| Compound | Space group | Theory | Remark | Result |
|---|---|---|---|---|
| C4H6N2O6 | P-1 | r²SCAN+rVV10 | - | energy above hull 121 meV/atom; cohesive energy 4.78 eV/atom; density 1.90 g/cm³ |
| LaMg11Pt | C2/m, #12 | DFT (r2SCAN) | - | states at the Fermi level 0.49 per eV per atom |
| ScRh4Zn8 | I4/mmm, #139 | DFT (r2SCAN) | - | permittivity at 633 nm (ε1) -1.9; permittivity at 633 nm (ε2) 10 |
| CaIr5Zn7 | Imm2, #44 | DFT (r2SCAN) | - | unscreened plasma energy of free electrons 2.77 eV; least unscreened plasma energy over polarisations 1.95 eV; lowest plasmon 13.87 eV; plasmonic quality −ε1/ε2 at 633 nm 0.14; sunlight absorbed by an opaque piece 40 %; daylight through a 10 nm film 24 % |
| Hf2CuAl | P4/mmm, #123 | DFT (r2SCAN) | - | interband ε2 (3 eV) 13; interband ε2 (5 eV) 8.0 |
| Tm5Si3C | P63/mcm | DFT (r2SCAN) | - | volume 21 Å³ per atom |
| V2Fe3Al3 | Immm, #71 | DFT (r2SCAN) | - | net magnetic moment 0.0 μB per atom |
| YbPtGe | Pnma | DFT (r2SCAN) | - | resistivity times mean free path along worst axis 23.9 ×10⁻¹⁶ Ω m² |
| ScTaAl | P4/nmm, #129 | DFT (r2SCAN) | - | interband ε2 (3 eV) 12; interband ε2 (5 eV) 7.0 |
| AsS2 | P-1, #2 | r²SCAN+rVV10 | - | electron mass (at 25° from a) 0.48 m_e; electron mass (at 14° from [10−1]) 0.76 m_e; electron mass (at 11° from the normal to the ac plane) 1.4 m_e |
| Pd6Ag2BAs | R-3, #148 | DFT (r2SCAN) | - | resistivity times mean free path along worst axis 25.8 ×10⁻¹⁶ Ω m² |
| Ba2Au3Zn4Al | P-4m2 | DFT (r2SCAN) | - | reflectance (450 nm) 62 %; reflectance (550 nm) 64 %; reflectance (633 nm) 68 %; reflectance (650 nm) 67 % |
| HfGa2Al3 | P-4m2, #115 | DFT (r2SCAN) | - | interband ε2 (0.5 eV) 83; interband ε2 (0.75 eV) 32; interband ε2 (1 eV) 22; interband ε2 (1.25 eV) 23; interband ε2 (1.5 eV) 31; interband ε2 (2 eV) 32 |
| perfluoropentacene (C22F14) | P2_1/c, #14 | r²SCAN+rVV10 | - | formation energy -0.7 eV per atom |
| Ba2InTaS6 | P2_1/c, #14 | r²SCAN+rVV10 | - | formation energy -1.6 eV per atom |
| Ca6NiN5 | P6_3/mcm, #193 | DFT (r2SCAN) | - | energy above hull 49 meV/atom; cohesive energy 4.27 eV/atom; density 3.05 g/cm³ |
| Y4Hf3O12 | P-1, #2 | DFT (r2SCAN) | - | shear modulus 81.0 GPa; Young's modulus 211 GPa; Poisson ratio 0.30; density 7.26 g/cm³; hydrostatic bulk modulus 174 GPa; universal anisotropy index 0.29 |
| PaO2Cl | Cmcm, #63 | r²SCAN+rVV10 | - | field gradient Vzz (Pa) 36.8 ×10²¹ V/m²; field gradient's asymmetry (Pa) 0.03; field gradient Vzz (Cl) -4.73 ×10²¹ V/m²; field gradient's asymmetry (Cl) 0.53; quadrupole coupling size (Cl) 9.35 MHz; highest NQR line (Cl) 4.89 MHz |
| LaFe2Ga | Pmma, #51 | DFT (r2SCAN) | - | elastic constant (C44) 42.4 GPa; elastic constant (C55) 21.6 GPa; elastic constant (C66) 64.0 GPa |
| Zr3RhPd2 | Cmmm, #65 | DFT (r2SCAN) | - | elastic constant (C11) 199 GPa; elastic constant (C12) 134 GPa; elastic constant (C13) 155 GPa; elastic constant (C22) 169 GPa; elastic constant (C23) 138 GPa; elastic constant (C33) 159 GPa |
| LaRhPdAl2 | P4/nmm, #129 | DFT (r2SCAN) | - | unscreened plasma energy of free electrons 3.89 eV; least unscreened plasma energy over polarisations 3.02 eV; lowest plasmon 13.33 eV; plasmonic quality −ε1/ε2 at 633 nm 0.23; sunlight absorbed by an opaque piece 38 %; daylight through a 10 nm film 31 % |
| Y5RhSe4 | I4/mmm, #139 | DFT (r2SCAN) | - | absorption of a small sphere in water (400 to 700 nm) 20 μm²/μm³; absorption of a small sphere in water (700 to 1350 nm) 15 μm²/μm³ |
| M'-terbium tantalate | - | r²SCAN shifted to the HSE06 gap | 4f levels left out | onset of direct absorption at 1 per μm 6.11 eV; calculated onset above band gap 0.44 eV; onset of direct absorption at 10 per μm 6.34 eV; direct absorption at 589 nm 0.00 per μm; efficiency of an ideal solar cell 0.5 μm thick by direct absorption 0.0 % |
| Y2Ni3AlSi4 | P-4m2, #115 | DFT (r2SCAN) | - | colour CIELAB (L*) 75; colour CIELAB (a*) -2; colour CIELAB (b*) 2; colour CIELAB (C*) 3 |
| Zn2Ga3 | C2/m, #12 | DFT (r2SCAN) | elastically unstable | elastic constant (C11) 61.8 GPa; elastic constant (C12) 65.7 GPa; elastic constant (C13) 47.4 GPa; elastic constant (C22) 124 GPa; elastic constant (C23) 47.8 GPa; elastic constant (C33) 98.5 GPa |
| Ba2La2CoW2O12 | R-3m, #166 | hybrid DFT (HSE06) | - | sizes of the largest moments within atomic spheres (Co) 2.61 μB |
| BaMn4Se8 | R-3m, #166 | r²SCAN+rVV10 | - | states at the Fermi level per eV per atom of its element (Ba 5d) 0.31; states at the Fermi level per eV per atom of its element (Mn 3d) 0.62; states at the Fermi level per eV per atom of its element (Se 4p) 0.62 |
| Sr3Br5Cl | P2/m, #10 | r²SCAN+rVV10 shifted to the HSE06 gap | - | onset of direct absorption at 1 per μm 5.96 eV; calculated onset above band gap 0.32 eV; onset of direct absorption at 10 per μm 6.71 eV; direct absorption at 589 nm 0.00 per μm; efficiency of an ideal solar cell 0.5 μm thick by direct absorption 0.0 % |
| Fr2VCl6 | I4/mmm, #139 | r²SCAN+U+rVV10 | - | mean Bader charge (Fr) 0.89 e; mean Bader charge (V) 1.95 e; mean Bader charge (Cl) -0.62 e |
| Cs2Th(BO3)2 | R-3m, #166 | DFT (r2SCAN) | - | distance to the next valence band 0.35 eV |
| Rh4Zn2SnGe | P4/mmm | DFT (r2SCAN) | metallic, and in good metals electrons carry most of the heat | bulk over shear modulus 2.82; longitudinal sound speed 5.23 km/s; transverse sound speed 2.57 km/s; mean sound speed 2.88 km/s; Debye temperature 354 K; minimum lattice thermal conductivity 0.98 W/(m K) |
| Hf2P | Pnnm | DFT (r2SCAN) | - | mean Bader basin volume (Hf) 16.7 Å³; mean Bader basin volume (P) 21.5 Å³ |